Compound & Symmetry & Method & Remark & Mixing energy relative to SnS$_2$ and NbS$_2$ in the P$\bar{3}$m1 structure [meV atom⁻¹] \\
\hline
Nb$_3$SnS$_8$ & P$\bar{3}$m1, No. 164 & HSE06+D3(BJ) & doubtful: the cell and its end members may not have kept one structure & 107.4 \\